Simulation summary

WC predicts that cubic BiAlNb6 in Pm-3 has a density of states N(E) averaged over approximately E_F ± 0.2 eV of 1.289 states/eV per atom.

DFT-HSE06 predicts that GeSnS3Se in P3m1 has a calculated E_gap of 0.6 eV.

DFT-PBE predicts that tetragonal PbSn2Ca in P4/mmm (remark: doubtful) has a density of states N(E) averaged over approximately E_F ± 0.2 eV of 0.356 states/eV per atom and an average band velocity magnitude at E_F of 5.636 10⁵ m/s.

DFT-r2SCAN predicts that tetragonal Nb4CN2 in I4/mmm ((001) in-plane biaxial strain of +1.5%) has a cell volume per atom of 12 Å3/atom.

DFT-PBEsol gives trigonal AlGa2P3 in P3m1 ((0001) in-plane biaxial strain of +1.2%) a lattice constant a of 3.901 Å, a c-axis length of 18.76 Å, a ρ of 3.484 g cm⁻³, an average nearest-neighbor distance of 2.362 Å, a smallest first-neighbour distance of gallium of 2.356 Å and a longest Ga bond length in the first coordination shell of 2.380 Å.

DFT-PBEsol gives tetragonal TiFeCu2Se4 in I-42m a heat of formation of -0.4 eV atom⁻¹.

DFT-PBEsol gives SnSiO4 in P-3m1 a cell volume per atom of 22 Å3/atom.

PET-OMat-S+D3(BJ) (machine-learned potential) gives TlGaSSe in P-6m2 a lowest zone-centre optic mode frequency (negative when imaginary) of 17.10 cm^-1.

DFT (LDA) predicts that monoclinic GeSi2 in C2/m (-1.5% uniaxial deformation along [100]) (remark: doubtful: the gap is so narrow that the bands may be inverted) has an electron effective mass m* of 0.27 m₀.

DFT-PBEsol gives orthorhombic SnHfGe2O8 in Cmmm a lowest zone-centre optic mode frequency (negative when imaginary) of 87.85 cm^-1, a mean high-frequency relative permittivity of 4.614 and an orientationally averaged refractive index in the long-wavelength limit of 2.148.

DFT (LDA) gives cubic PbHfSr2O6 in Fm-3m (at a pressure of 5 GPa) an incompressibility of 191 GPa.

PET-OMat-S (machine-learned potential) gives L12 scandium trialuminide in Pm-3m a lowest zone-centre optic mode frequency (negative when imaginary) of 227.3 cm^-1.